Calculated properties

r2SCAN+rVV10 run on TlHgAuTe₂ in P2/c finished: mean atoms-in-molecules (AIM) charge on Tl = 0.49 e, mean atoms-in-molecules (AIM) charge on Hg = 0.15 e, mean atoms-in-molecules (AIM) charge on Au = -0.30 e, mean atoms-in-molecules (AIM) charge on Te = -0.17 e
DFT-r2SCAN run on Zr₂CoPTe in P6₃/mmc finished: mean atoms-in-molecules (AIM) charge on Zr = 1.59 e, mean atoms-in-molecules (AIM) charge on Co = -0.65 e, mean atoms-in-molecules (AIM) charge on P = -1.34 e, mean atoms-in-molecules (AIM) charge on Te = -1.19 e
DFT-r2SCAN run on Hf₃Cu₂Ga₄ in Cm finished: mean atoms-in-molecules (AIM) charge on Hf = 1.42 e, mean atoms-in-molecules (AIM) charge on Cu = -0.73 e, mean atoms-in-molecules (AIM) charge on Ga = -0.70 e
DFT-r2SCAN run on BaHgIn₃ in I4mm finished: mean atoms-in-molecules (AIM) charge on Ba = 1.28 e, mean atoms-in-molecules (AIM) charge on Hg = -0.84 e, mean atoms-in-molecules (AIM) charge on In = -0.15 e
DFT-r2SCAN run on Pd₄Pt₂Ag in R3̄m finished: mean atoms-in-molecules (AIM) charge on Pd = 0.02 e, mean atoms-in-molecules (AIM) charge on Pt = -0.10 e, mean atoms-in-molecules (AIM) charge on Ag = 0.11 e
DFT-r2SCAN run on WTeO₆ in P2₁/c finished: mean atoms-in-molecules (AIM) charge on W = 3.25 e, mean atoms-in-molecules (AIM) charge on Te = 3.64 e, mean atoms-in-molecules (AIM) charge on O = -1.15 e
r2SCAN+rVV10 run on Na2USn2S6 in C2/m finished: mean atoms-in-molecules (AIM) charge on Na = 0.87 e, mean atoms-in-molecules (AIM) charge on U = 2.15 e, mean atoms-in-molecules (AIM) charge on Sn = 1.16 e, mean atoms-in-molecules (AIM) charge on S = -1.03 e
DFT-r2SCAN run on Hf₅PdSb₃ in P6₃/mcm finished: mean atoms-in-molecules (AIM) charge on Hf = 1.20 e, mean atoms-in-molecules (AIM) charge on Pd = -1.38 e, mean atoms-in-molecules (AIM) charge on Sb = -1.54 e